Task: estimate the HSE06 result for Cu2InMg(110) surface (Fm-3m) (8.9 Å thick film).
Answer: theoretical band gap 0.00 eV

Task: estimate the r²SCAN+D3(BJ) result for At2FLa (R3m).
Answer: theoretical band gap 2.44 eV

Q: What does HSE12s give for a (110) film of Ga3RhSc4 (approximately 9 Å thick, with Al on the outermost Ga sites)?
A: The theoretical band gap is 0.00 eV.

Q: What does LDA give for Al4AuPd(101) surface (P4/mmm) (13.7 Å thick film)?
A: The theoretical band gap is 0.00 eV.